Simulation summary

* bare Ru(0001), reaction [C5H5N]* + Ru(PhEt)(Et-chd) → [C5H5N]Ru(PhEt)* + Et-chd (Ru(PhEt)(Et-chd) = (1-ethyl-1,4-cyclohexadiene)(ethylbenzene)ruthenium) at a full inhibitor layer of pyridine (bound by pyridine → pyridine*; 2.5 per nm²), less one molecule per cell,, 1.57 nm² cell, gas at 10 Pa: transition-state theory on rev-vdW-DF2//r²SCAN+rVV10 (remark: not checked against measurements; a spectator ligand has slipped on or left its metal; from a constrained structure, not a true saddle; its electronic state is in doubt; with estimated vibrations) log10 of net reaction events per site per second at 150 °C, disregarding competing reactions -13.7, log10 of net reaction events per site per second at 250 °C, disregarding competing reactions -10.3, log10 of net reaction events per site per second at 350 °C, disregarding competing reactions -8.9
* gas-phase reaction ZrF4(OMe2) → ZrF4 + Me2O: ωB97M(2)//PBE0-D3(BJ) (remark: not checked against measurements) ΔH_diss(298 K) of the bond 84.4 kJ/mol
* amorphous InGaZnO4 (cooled at 270 K/ps), Ga atom (bonded to 4 O; 3.91 Å from the defect) at an O vacancy holding one H (charge -1; as H on metal; the missing O was bonded to 2 In and 2 Zn; nearest metals Zn at 1.8 Å, In at 2.1 Å, Zn at 2.1 Å, In at 2.4 Å and Ga at 3.3 Å): HSE06 on r²SCAN geometries (remark: such values missed their lab check; a learned potential made the glass; it may ionize in a larger cell; metals trap two of the electrons, and in HSE06 such forms are almost never as stable as charge +1) ⁷¹Ga C_Q 14.4 MHz
* Pt(acac)2 adsorbed on Si-terminated PtSi(011) (axes b < a < c), acac: acetylacetonate: rev-vdW-DF2 ΔZPVE on adsorption -0.05 eV, q_ads (Bader) -0.79 e, change in work function due to adsorption of one adsorbate per 1.58 nm² -1.30 eV, maximum harmonic vibrational wavenumber of the adsorbate 3109 cm-1
* aqueous reaction Si(NH2)F2-NHSiH3 + HF2⁻ (Si–N scission, SiN_x cluster model), 3 further explicit waters, etchant at 1 mol/L, associative path: r²SCAN-D4/SMD//B3LYP-D4 (remark: this method missed its lab check; no saddle was found, so a constrained structure stands in for it) G_rel of the 3rd TS (Si-N bond-breaking step, T = 25 °C, zero at isolated reactants) 11.0 kJ/mol
* Ga dangling bond (backed by two As and one O) with Mg in place of the Ga near the interface of Al2O3 on Ga-terminated GaAs(001), 0.7 Å into the GaAs from interface 1, the upper cation-terminated (001) face of GaAs against Al2O3: r2SCAN (remark: one site in one model; shallow levels aren't counted; the defect moves or rebonds away from this site) stable charge from the valence band maximum to the conduction band minimum of GaAs 0.00 e
* bare molybdenum(110), reaction Si(OH)(OtBu)3 → Si(OtBu)3* + OH* (Si(OH)(OtBu)3 = tris(tert-butoxy)(hydroxy)silane), 1.12 nm² cell, gas at 10 Pa: transition-state theory on r²SCAN+rVV10 (remark: this method missed its lab check on sticking probabilities; crowded by its periodic images; the adsorbed molecule has a nearly broken bond) log10 of the frequency factor for reaction of the adsorbed molecule in s⁻¹ at 250 °C 13.0, decadic logarithm of the rate coefficient in s⁻¹ for reaction out of the adsorbed state at 250 °C 12.6
* removal of PH3 from gaseous Ni(CO)2(PH3) to leave Ni(CO)2: PBE0-D3(BJ)//ωB97X-D3(BJ) (remark: not checked against measurements) bond dissociation energy (BDE) at 0 K 1.19 eV
* titanium monoaluminide (TiAl) in P4/mmm, #123, free-standing 0.6 nm diameter [110] nanowire, indices of the four-atom cell, 5 atoms per repeat, as Al3Ti2: PBEsol on rescaled r²SCAN geometries N(EF) 0.875 states/(eV atom)
* short-circuited SrRuO3/BaTiO3/SrRuO3 (001) capacitor with a tetragonal P4mm film and SrO-terminated electrodes, 25 cation planes thick, ending in TiO2, cubic perovskite SrRuO3 strained to fit the film, abrupt single-domain model: PBEsol with a finer k-mesh on r²SCAN+rVV10 geometries (remark: the same calculation in HSE06 missed its lab check; a band edge is near the Fermi level in r2SCAN+rVV10, so carriers may spill into the film) electron barrier Φe at the interface with negative bound polarization charge 0.89 eV, electron barrier height for polarization directed toward the interface 0.08 eV, hole SBH at the interface on the tail side of the polarization vector 0.92 eV, Φp (P pointing toward the interface) 1.73 eV
* α-aluminum(III) oxide, point defect Ga_Al, charge -2, Ga relaxed off the site, no free-carrier scattering, averaged over directions: HSE06 (partly with r²SCAN force constants) + T-matrix and Boltzmann transport (remark: the same calculation in r2SCAN missed its lab check on dopants that give free carriers; the defect's scattering is probably a little low; may not be converged in the phonon mesh) κph (T = 300 K, n_def = 1 × 10¹⁷ cm⁻³) 37.3 W/m·K, phonon thermal conductivity at room temperature and a defect density of 1 × 10¹⁸ cm⁻³ 37.0 W/m·K, κL at room temperature with 1 × 10¹⁹ defects/cm³ 35.0 W/m·K, lattice heat conductivity for 1 × 10²⁰ defects per cubic centimetre at room temperature 25.6 W/m·K, lattice thermal conductivity (LTC) with 1 × 10^21 defects/cm^3 at room temperature 12.1 W/m·K
* freestanding (100)-oriented rutile TiO2 (P42/mnm) film 8 cation layers thick, bare: one-shot HSE06 on r²SCAN+rVV10 orbitals and geometries (remark: not checked against measurements; these methods wrongly put other TiO2 phases below rutile) total energy minus that of the bulk rutile (P42/mnm) phase 159.4 meV per cation
* isolated neutral He–Se atom pair, lowest electronic state found, head-on collision, by centre-of-mass energy: scalar-relativistic LDA (remark: not checked against measurements) minimum approach distance at an energy of 1 eV 1.681 Å, minimum approach distance at an energy of 3 eV 1.256 Å, minimum approach distance at an energy of 10 eV 1.015 Å, minimum approach distance at an energy of 30 eV 0.810 Å, minimum approach distance at an energy of 100 eV 0.589 Å, minimum approach distance at an energy of 300 eV 0.3935 Å
* the aqueous equilibrium [VO(H2O)5]²⁺ + NH3 ⇌ [VO(NH3)(H2O)4]²⁺ + H2O: r²SCAN-D4/SMD//B3LYP-D4 with no outer waters (remark: the same calculation in ωB97M-V/SMD missed its lab check; the method's mean absolute error on like measurements is 8.8 log units) log10 of the association constant at 25 °C 6.7
* a-In–Ga–Zn–O with cation ratio In:Ga:Zn = 10:1:1, O atom (neighbours In at 2.11 Å (which has 5 O), In at 2.23 Å (6 O), In at 2.25 Å (5 O), In at 2.42 Å (5 O); 2.62 Å from the defect) at an O vacancy (charge 0; the missing O was bonded to 3 In; nearest metals In at 1.8 Å, In at 1.8 Å, In at 3.0 Å, In at 3.2 Å and In at 3.5 Å): r²SCAN with half a core hole (remark: such values missed their lab check; a learned potential made the glass) shift in the O K-edge absorption threshold with respect to the same atom without the defect -0.60 eV, centre-of-gravity shift of the O K-edge absorption spectrum with respect to the same atom in the defect-free cell -0.51 eV
* borosilicate glass (Si30B8O72 model, Si:B = 15:4), reaction B-O + NH3 → B-NH2 + H-O of one molecule with one B-O bond, lowest found in a search over such bonds: rev-vdW-DF2 on r²SCAN+rVV10 geometries (remark: the same calculation in r2SCAN+rVV10 missed its lab check on reaction energies; the glass is a bond-switching model) overall reaction energy from the free gas molecule and guest-free glass to the product (negative if downhill) -0.65 eV
* transition state of the gas-phase silylation WH2Cp2 + SiH4 → WH2(SiH3)Cp + CpH, singlet path, step 2 of 2: ωB97X-D3(BJ) r_W–C (bond cleaved in the reaction) 2.18 Å, Mayer bond order (MBO) of the W–C bond cleaved during the reaction 1.83, r_H–Si (bond cleaved in the reaction) 2.24 Å, Mayer bond order (MBO) of the H–Si bond cleaved during the reaction 0.16, r(W–Si) for the bond made in the reaction 2.50 Å, W-Si Mayer bond order (bond formed by the reaction) 0.92
* bixbyite In2O3 in Ia-3, P on In's site, on the 24d site with 6 O neighbours at a mean 2.19 Å, in the growth that favours it most, with chemical potentials relative to the elements of -1.35 eV for P and -0.02 eV for In: r²SCAN with HSE06 band edges (remark: not checked against measurements) formation energy at the VBM for charge state +2 -3.56 eV, midgap formation energy -0.96 eV
* hydrogen interstitial (H_i) in amorphous Ga-Zn oxide with Ga:Zn = 1:2, 156-atom sample no. 1: r²SCAN + transition-state theory (remark: a learned potential made the glass; the activation energy is too high, to judge by measurements) activation energy for defect diffusion (charge +1, 100–400 °C) 1.14 eV, log10 D0 (cm²/s), q = +1, 100–400 °C -2.2
* one Cl atom replacing one O atom in amorphous In-Zn oxide (In:Zn atomic ratio 1:3), at an O site originally bonded to Zn at 1.98 Å, Zn at 2.03 Å, Zn at 2.04 Å, In at 2.06 Å, Fermi level at the conduction band minimum, against ½Cl2 and ½O2: r2SCAN (remark: a learned potential made the glass; not checked against measurements; one site in one model; the ion has left its site, so it's more like an interstitial near a neutral vacancy; in a larger cell the conduction band may take its electrons) formation energy in charge state -1 3.03 eV
* non-crystalline SiO2 bearing 4.1 surface OH groups per nm², reaction O-H* + InMe3 → O-InMe2* + CH4 (first ligand exchange), 1.45 nm² cell: transition-state theory on HSE06-D3(BJ)//r²SCAN+rVV10 with a ωB97M-V cluster correction (remark: r2SCAN+rVV10 missed its lab check on barriers; one patch of a glass that a learned potential made) log10 reaction rate (s⁻¹ per free site, from the gas, 1 Torr, 400 °C) 4.2, log_10 k(100 °C) for barrier crossing by the adsorbed reactant (k in s⁻¹) 9.9, log_10 k(200 °C) for barrier crossing by the adsorbed reactant (k in s⁻¹) 10.5, log_10 k(300 °C) for barrier crossing by the adsorbed reactant (k in s⁻¹) 10.9, log_10 k(400 °C) for barrier crossing by the adsorbed reactant (k in s⁻¹) 11.1
* reaction NH2* → NH* + H* on Si-terminated ZrSi2(021) (axes c < a < b): optB88-vdW//rev-vdW-DF2 (remark: not checked against measurements) reaction energy with each species adsorbed separately -0.13 eV
* titanium trialuminide (Al3Ti) in I4/mmm, #139, (101) facet, outer planes as cut: Al/Al/Ti/Al at depths of 0.0/0.9/1.8/2.6 Å, axes: 3.8 × 3.8 × 8.6 Å: optB88-vdW//rev-vdW-DF2 (remark: not checked against measurements) surface energy σ (at mid-range chemical potentials) 1.57 J m-2
* Rh thermal ALD on Rh(211) with Rh(C2H4)2(acac) as precursor and O2 as co-reactant, doses: 10 Pa for 2 s then 100 Pa for 10 s, with 5 s purges, acac: acetylacetonate: a mean-field microkinetic model on rev-vdW-DF2 (worse than guessing on published processes) (remark: this model missed its lab check; every site acts as a step edge in the model; the model has no sink for the precursor's carbon, so any that stays limits growth; saturation is unsure, as dense layers rebuild the surface; rests on which adsorbates are assumed to crowd each other; the precursor may go on decomposing, so the real window may end far lower; the film may be impure) lowest deposition temperature within the ALD window, scanned from 50 to 400 °C 125 °C